Simulation summary

Formula & Case & Functional & Remark & Ground-state QTAIM charge of Hf [e] & QTAIM charge of Hf in the presence of the core hole, including the hole's charge [e] & Range of initial-state Hf 4f7/2 core-level shifts among like atoms (max − min) [eV] \\
\hline
bare monoclinic HfO2(-111) & surface Hf atom (bonded to 6 O and H; 0.8 Å below the adsorbate-free surface's top heavy atom; one of 2 alike) beside reacted trisilylamine (split into SiH3 (on O) and H6NSi2 (on Hf)), coverage 0.76 per nm² & r2SCAN on r2SCAN+rVV10 geometries & other products may be lower & 2.61 & 2.74 & 0.35 \\